{"compound": "ordered Ta0.75Nb0.25W", "space_group": "Pmmm", "system": "Sc_Ta (site 1 of 2), x_Sc = 8.33%", "method": "rev-vdW-DF2", "average DOS within approximately ±0.4 eV of the Fermi level [states/eV per atom]": 0.814}
{"compound": "MoGe", "space_group": "P213", "method": "EV93", "average DOS within approximately ±0.4 eV of the Fermi level [states/eV per atom]": 0.705}
{"compound": "Sc4AlInSi4", "space_group": "P4/m", "method": "HSEsol", "average DOS within approximately ±0.4 eV of the Fermi level [states/eV per atom]": 0.281}
{"compound": "YTa2N4", "space_group": "Cmcm", "system": "neutral C interstitial, 42-atom cell", "method": "BLYP", "average DOS within approximately ±0.4 eV of the Fermi level [states/eV per atom]": 0.031}
{"compound": "FeGe", "space_group": "Pm-3m", "method": "r²SCAN", "remark": "doubtful", "average DOS within approximately ±0.4 eV of the Fermi level [states/eV per atom]": 0.437, "isotropic Poisson ratio (VRH)": 0.390, "aggregate compressional wave velocity VP [km/s]": 5.488}
{"compound": "Ni2Cu2Al3", "space_group": "I4mm", "method": "r²SCAN", "average DOS within approximately ±0.4 eV of the Fermi level [states/eV per atom]": 0.337}
{"compound": "WMoRh2", "space_group": "I4/mmm", "system": "neutral Rh vacancy, 32-atom cell", "method": "PBEsol", "average DOS within approximately ±0.4 eV of the Fermi level [states/eV per atom]": 0.679}
{"compound": "rock-salt LuS", "space_group": "Fm-3m", "method": "r²SCAN+D4+SOC", "average DOS within approximately ±0.4 eV of the Fermi level [states/eV per atom]": 0.377}
{"compound": "TaRhP", "space_group": "Pnma", "method": "PBEsol", "average DOS within approximately ±0.4 eV of the Fermi level [states/eV per atom]": 0.588}
{"compound": "Sc5GeS5", "space_group": "C2/m", "system": "Se_S (site 2 of 3), on 1 of 20 sublattice sites", "method": "HSE06", "average DOS within approximately ±0.4 eV of the Fermi level [states/eV per atom]": 0.184}
{"compound": "AuCu5Sn5Bi", "space_group": "P1", "system": "Cu_Sn^{×} (site 2 of 5), simulation box of 24 atoms", "method": "r²SCAN", "average DOS within approximately ±0.4 eV of the Fermi level [states/eV per atom]": 0.345}
{"compound": "Pd7AuIn4", "space_group": "Cm", "system": "close pair", "method": "HSE06", "average DOS within approximately ±0.4 eV of the Fermi level [states/eV per atom]": 0.275}
{"compound": "IrAu2Zn5", "space_group": "C2/m", "system": "neutral Zn-on-Au antisite, 32-atom cell", "method": "HSE06", "average DOS within approximately ±0.4 eV of the Fermi level [states/eV per atom]": 0.235}
{"compound": "Nb11W5", "space_group": "Pm-3m", "system": "C_i^{×}, simulation box of 32 atoms", "method": "optB88-vdW", "average DOS within approximately ±0.4 eV of the Fermi level [states/eV per atom]": 0.878}
{"compound": "Sr2Rh5Sb4", "space_group": "Fmmm", "system": "Sn_Sb, on 1 of 12 sublattice sites", "method": "PBEsol", "average DOS within approximately ±0.4 eV of the Fermi level [states/eV per atom]": 0.532}
{"compound": "Hf2Ta3Nb2C7", "space_group": "I4mm", "method": "HISS", "average DOS within approximately ±0.4 eV of the Fermi level [states/eV per atom]": 0.226}
{"compound": "Ru2Rh", "space_group": "P-3m1", "system": "V_Ru^{×} (next to 12 Ru), simulation box of 54 atoms", "method": "HSE06", "average DOS within approximately ±0.4 eV of the Fermi level [states/eV per atom]": 0.809}
{"compound": "Ti6Ir7Al16", "space_group": "Fm-3m", "system": "O_i^{×}, simulation box of 29 atoms", "method": "PBEsol", "remark": "doubtful", "average DOS within approximately ±0.4 eV of the Fermi level [states/eV per atom]": 0.478}
{"compound": "Sc2ZrCo3", "space_group": "P4/mmm", "method": "r²SCAN+rVV10", "average DOS within approximately ±0.4 eV of the Fermi level [states/eV per atom]": 0.399, "spin polarization near EF [%]": 37.61, "maximum site-projected spin moment [μ_B]": 1.189}
{"compound": "LaZrGe", "space_group": "P4/nmm", "system": "neutral La interstitial, 24-atom cell", "method": "PBEsol", "average DOS within approximately ±0.4 eV of the Fermi level [states/eV per atom]": 0.908}
{"compound": "Ti3Ta4NbC4", "space_group": "P3m1", "method": "PBEsol", "average DOS within approximately ±0.4 eV of the Fermi level [states/eV per atom]": 0.676}
{"compound": "Ti4Ni2P3", "space_group": "Amm2", "system": "V_Ti^{×} (site 2 of 3), simulation box of 36 atoms", "method": "OFR2", "average DOS within approximately ±0.4 eV of the Fermi level [states/eV per atom]": 0.644}
{"compound": "Ca3La3Sn4", "space_group": "Amm2", "method": "HSE06", "average DOS within approximately ±0.4 eV of the Fermi level [states/eV per atom]": 0.453}
{"compound": "BaZn2Sb2", "space_group": "P-3m1", "method": "GAM", "average DOS within approximately ±0.4 eV of the Fermi level [states/eV per atom]": 0.074}